First-principles data

Calculations on BCZr₂ [P4/mmm, tetragonal] (at the lattice parameters of Zr₂CN) with r²SCAN yield a single-crystal elastic constant C13 of 128.8 GPa, a single-crystal elastic constant C33 of 577.3 GPa, a single-crystal elastic constant C44 of 120.2 GPa, a Poisson's ratio (Hill) of 0.267, a longitudinal sound speed in the polycrystalline material of 8.430 km s⁻¹ and a polycrystalline transverse sound velocity of 4.755 km s⁻¹.
With GGA-PBEsol, we obtain for Al₅As₃P₂ [R3m, rhombohedral] a single-crystal elastic constant C13 of 41.30 GPa, a single-crystal elastic constant C33 of 150.7 GPa, a single-crystal elastic constant C44 of 36.79 GPa, a Poisson's ratio (Hill) of 0.272, an empirically predicted hardness HV of 6.322 GPa and a longitudinal sound speed in the polycrystalline material of 6.466 km s⁻¹.
With GGA-PBEsol, we obtain for InN₂Sc [R3̄m, rhombohedral] a single-crystal elastic constant C13 of 102.2 GPa, a single-crystal elastic constant C33 of 358.8 GPa, a single-crystal elastic constant C44 of 85.83 GPa, a Poisson's ratio (Hill) of 0.263, a longitudinal sound speed in the polycrystalline material of 7.228 km s⁻¹ and a polycrystalline transverse sound velocity of 4.098 km s⁻¹.
Calculations on CdMgO₄Zn₂ [P3m1, trigonal] with GGA-PBEsol yield a single-crystal elastic constant C13 of 106.5 GPa, a single-crystal elastic constant C33 of 183.9 GPa, a single-crystal elastic constant C44 of 25.12 GPa, a Poisson's ratio (Hill) of 0.398, a longitudinal sound speed in the polycrystalline material of 5.676 km s⁻¹ and a polycrystalline transverse sound velocity of 2.333 km s⁻¹.
Calculations on ScLu2AlO6 [P-6m2] with GGA-PBE yield a single-crystal elastic constant C13 of 120.6 GPa, a single-crystal elastic constant C33 of 249.0 GPa, a single-crystal elastic constant C44 of 97.54 GPa, a Poisson's ratio (Hill) of 0.300, a longitudinal sound speed in the polycrystalline material of 6.250 km s⁻¹ and a polycrystalline transverse sound velocity of 3.343 km s⁻¹.
Calculations on calcite-type vanadium(III) borate with GGA-PBE yield a single-crystal elastic constant C13 of 118.6 GPa, a single-crystal elastic constant C33 of 230.6 GPa, a single-crystal elastic constant C44 of 86.31 GPa, a highest spin magnetic moment among all atomic sites of 1.589 μB, a Poisson's ratio (Hill) of 0.286 and a longitudinal sound speed in the polycrystalline material of 8.840 km s⁻¹.
Calculations on HfZrN2 [P4/mmm] with GGA-PBE yield a single-crystal elastic constant C13 of 114.0 GPa, a single-crystal elastic constant C33 of 552.4 GPa, a single-crystal elastic constant C44 of 120.4 GPa, a Poisson's ratio (Hill) of 0.252, a longitudinal sound speed in the polycrystalline material of 6.686 km s⁻¹ and a polycrystalline transverse sound velocity of 3.849 km s⁻¹.
With DFT-LDA, we obtain for K2AgI3 [P-3m1] a single-crystal elastic constant C13 of 20.83 GPa, a single-crystal elastic constant C33 of 33.44 GPa, a single-crystal elastic constant C44 of 16.16 GPa and a Poisson's ratio (Hill) of 0.345.
With GGA-PBEsol, we obtain for Br₃I₃La₂ [P6̄, hexagonal] a single-crystal elastic constant C13 of 26.52 GPa, a single-crystal elastic constant C33 of 51.05 GPa and a single-crystal elastic constant C44 of 23.06 GPa.
With GGA-PBEsol, we obtain for Cd₆S₅Se [P4̄m2, tetragonal] a single-crystal elastic constant C13 of 53.34 GPa, a single-crystal elastic constant C33 of 72.05 GPa, a single-crystal elastic constant C44 of 25.25 GPa, a Poisson's ratio (Hill) of 0.369, a longitudinal sound speed in the polycrystalline material of 4.063 km s⁻¹ and a polycrystalline transverse sound velocity of 1.852 km s⁻¹.
Calculations on Ge₃N₈Si₃ [R3̄m, rhombohedral] with GGA-PBEsol yield a single-crystal elastic constant C13 of 85.32 GPa, a single-crystal elastic constant C33 of 638.6 GPa, a single-crystal elastic constant C44 of 180.6 GPa, a Poisson's ratio (Hill) of 0.194, an empirically predicted hardness HV of 31.01 GPa and a longitudinal sound speed in the polycrystalline material of 10.00 km s⁻¹.
With PBE+D3(BJ), we obtain for BrCd₂Cl₃ [P3m1, trigonal] a single-crystal elastic constant C13 of 9.63 GPa, a single-crystal elastic constant C33 of 19.68 GPa and a single-crystal elastic constant C44 of 5.33 GPa.
Calculations on C₂MoTa [P4/mmm, tetragonal] with r²SCAN yield a single-crystal elastic constant C13 of 172.1 GPa, a single-crystal elastic constant C33 of 671.1 GPa, a single-crystal elastic constant C44 of 161.8 GPa, a Poisson's ratio (Hill) of 0.259, a longitudinal sound speed in the polycrystalline material of 7.206 km s⁻¹ and a polycrystalline transverse sound velocity of 4.108 km s⁻¹.
Calculations on GaInSe₂ [R3m, rhombohedral] with PBE+D3(BJ) yield a single-crystal elastic constant C13 of 12.02 GPa, a single-crystal elastic constant C33 of 35.99 GPa, a single-crystal elastic constant C44 of 11.07 GPa and a Poisson's ratio (Hill) of 0.249.
Calculations on hexagonal close-packed zirconium with r²SCAN yield a single-crystal elastic constant C13 of 63.32 GPa, a single-crystal elastic constant C33 of 169.5 GPa, a single-crystal elastic constant C44 of 33.53 GPa, a Poisson's ratio (Hill) of 0.314, a longitudinal sound speed in the polycrystalline material of 4.809 km s⁻¹ and a polycrystalline transverse sound velocity of 2.503 km s⁻¹. Experiment gives it a C13 of 65.88 GPa (hcp, single crystal, 298 K), a C33 of 173 GPa, a C44 of 32 GPa (hexagonal, single crystal, 293 K), a Poisson's ratio of 0.33 (α, hcp, polycrystal), a longitudinal speed of sound of 4.65 km/s (polycrystal, 293 K) and a transverse speed of sound of 2.22 km/s.
Calculations on IrMo2Al [P4/mmm] with GGA-PBEsol yield a single-crystal elastic constant C13 of 195.7 GPa, a single-crystal elastic constant C33 of 282.8 GPa, a single-crystal elastic constant C44 of 168.9 GPa, a direction-averaged Drude plasma frequency of 3.746 eV, a basal-plane Drude plasma energy ħω_p of 4.335 eV and an intraband plasma frequency ωp (E ∥ c) of 2.126 eV.
Calculations on AlN₂Y [R3̄m, rhombohedral] with AM05 yield a single-crystal elastic constant C13 of 96.19 GPa, a single-crystal elastic constant C33 of 411.8 GPa, a single-crystal elastic constant C44 of 112.5 GPa, a Poisson's ratio (Hill) of 0.267, a longitudinal sound speed in the polycrystalline material of 8.024 km s⁻¹ and a polycrystalline transverse sound velocity of 4.523 km s⁻¹.
With r²SCAN, we obtain for C₂SiTi [R3m, rhombohedral] a single-crystal elastic constant C13 of 99.04 GPa, a single-crystal elastic constant C33 of 386.7 GPa, a single-crystal elastic constant C44 of 35.97 GPa and a Poisson's ratio (Hill) of 0.321.
With rVV10, we obtain for zinc silicon nitride [P6̄m2, hexagonal] a single-crystal elastic constant C13 of -2.39 GPa, a single-crystal elastic constant C33 of 97.78 GPa, a single-crystal elastic constant C44 of 7.62 GPa and a Poisson's ratio (Hill) of 0.424.
Calculations on NiAg2Zn [P4/mmm] with GGA-PBEsol yield a single-crystal elastic constant C13 of 119.1 GPa, a single-crystal elastic constant C33 of 175.8 GPa, a single-crystal elastic constant C44 of 78.00 GPa, a Poisson's ratio (Hill) of 0.331, a longitudinal sound speed in the polycrystalline material of 4.625 km s⁻¹ and a polycrystalline transverse sound velocity of 2.325 km s⁻¹.
Calculations on LiTe₂Y [R3̄m, rhombohedral] with DFT-LDA yield a single-crystal elastic constant C13 of 22.86 GPa, a single-crystal elastic constant C33 of 62.81 GPa, a single-crystal elastic constant C44 of 21.91 GPa, a Poisson's ratio (Hill) of 0.244, a longitudinal sound speed in the polycrystalline material of 3.660 km s⁻¹ and a polycrystalline transverse sound velocity of 2.131 km s⁻¹.
Calculations on Sc₂SeTe₂ [R3m, rhombohedral] with DFT-LDA yield a single-crystal elastic constant C13 of 15.13 GPa, a single-crystal elastic constant C33 of 47.88 GPa, a single-crystal elastic constant C44 of 11.95 GPa and a Poisson's ratio (Hill) of 0.256.
Calculations on CuFPPb [P4/mmm, tetragonal] with WC yield a single-crystal elastic constant C13 of 34.67 GPa, a single-crystal elastic constant C33 of 315.3 GPa, a single-crystal elastic constant C44 of 17.56 GPa, a Poisson's ratio (Hill) of 0.299, a longitudinal sound speed in the polycrystalline material of 3.897 km s⁻¹ and a polycrystalline transverse sound velocity of 2.085 km s⁻¹.
Calculations on C₆PbSi₅ [P3m1, trigonal] with GFN1-xTB (tight binding) yield a single-crystal elastic constant C13 of 77.60 GPa, a single-crystal elastic constant C33 of 405.2 GPa, a single-crystal elastic constant C44 of 94.51 GPa, a Poisson's ratio (Hill) of 0.238, a longitudinal sound speed in the polycrystalline material of 8.427 km s⁻¹ and a polycrystalline transverse sound velocity of 4.940 km s⁻¹.
With GGA-PBE, we obtain for CHfNTi [P4/mmm, tetragonal] a single-crystal elastic constant C13 of 107.3 GPa, a single-crystal elastic constant C33 of 511.8 GPa, a single-crystal elastic constant C44 of 166.7 GPa, a direction-averaged Drude plasma frequency of 5.845 eV, a basal-plane Drude plasma energy ħω_p of 5.812 eV and an intraband plasma frequency ωp (E ∥ c) of 5.910 eV.
With GGA-PBEsol, we obtain for MgO₅Zn₄ [R3m, rhombohedral] a single-crystal elastic constant C13 of 93.93 GPa, a single-crystal elastic constant C33 of 226.5 GPa and a single-crystal elastic constant C44 of 34.90 GPa.
Calculations on Li2Be2CS [P4mm] with PBE+D3(BJ) yield a single-crystal elastic constant C13 of 30.97 GPa, a single-crystal elastic constant C33 of 173.8 GPa, a single-crystal elastic constant C44 of 44.81 GPa and a Poisson's ratio (Hill) of 0.216.
With GGA-PBEsol, we obtain for Br₅LiNa₄ [I4/mmm, tetragonal] a single-crystal elastic constant C13 of 9.63 GPa, a single-crystal elastic constant C33 of 49.17 GPa and a single-crystal elastic constant C44 of 9.67 GPa.
With r²SCAN, we obtain for Ga2AlP2As [P3m1] a single-crystal elastic constant C13 of 38.73 GPa, a single-crystal elastic constant C33 of 173.2 GPa, a single-crystal elastic constant C44 of 46.17 GPa, a Poisson's ratio (Hill) of 0.240, an empirically predicted hardness HV of 7.920 GPa and a longitudinal sound speed in the polycrystalline material of 6.218 km s⁻¹.
Calculations on Mg₅O₇Zn₂ [R3̄m, rhombohedral] with GGA-PBEsol yield a single-crystal elastic constant C13 of 85.13 GPa, a single-crystal elastic constant C33 of 334.6 GPa, a single-crystal elastic constant C44 of 85.44 GPa, a Poisson's ratio (Hill) of 0.249, a longitudinal sound speed in the polycrystalline material of 8.134 km s⁻¹ and a polycrystalline transverse sound velocity of 4.700 km s⁻¹.
Calculations on AlGaO₆W [P4̄2₁m, tetragonal] with GGA-PBE yield a single-crystal elastic constant C13 of 131.4 GPa, a single-crystal elastic constant C33 of 440.7 GPa and a single-crystal elastic constant C44 of 109.7 GPa.
With GGA-PBEsol, we obtain for Y2GaN3 [I4/mmm] a single-crystal elastic constant C13 of 108.7 GPa, a single-crystal elastic constant C33 of 302.9 GPa, a single-crystal elastic constant C44 of 106.1 GPa, a Poisson's ratio (Hill) of 0.232, a longitudinal sound speed in the polycrystalline material of 7.065 km s⁻¹ and a polycrystalline transverse sound velocity of 4.172 km s⁻¹.